Simulation summary

Formula & Symmetry & Case & Method & V/N [Å^3/atom] \\
\hline
zinc mercury sulfide (ZnHgS2) & P3m1 & P = 2 GPa & SevenNet-l3i5 (machine-learned potential) & 23 \\
copper cobalt chloride (Cu2CoCl4) & I-42m & - & r²SCAN & 21 \\
InB3N4 & Amm2 & - & PBEsol & 10 \\
intermetallic IrPtAg3Al5 & P4mm & - & PBEsol & 15 \\
iridium rhodium germanide (IrRhGe4) & P4/mmm & - & r²SCAN & 17 \\
intermetallic Rh2Pt4In7Sn & Pm & under uniaxial strain of -1.6% in the [100] direction & PET-MAD-S 1.6 (machine-learned potential) & 21 \\
C6Br4O6Ru2 & C2/m & - & r2SCAN+D3(BJ)-ATM & 19 \\
magnesium cadmium zinc oxide (MgCdZn2O4) & R3m & (11-20) in-plane biaxial strain of +3% & LDA & 13 \\